First-principles data

## Cu2GeTe2Se in Cc
r²SCAN results
modulus of rigidity (G): 25 GPa
E: 66 GPa

## Bi4TeS2 in #166
r2SCAN+rVV10 results
formation enthalpy: -0.22 eV atom⁻¹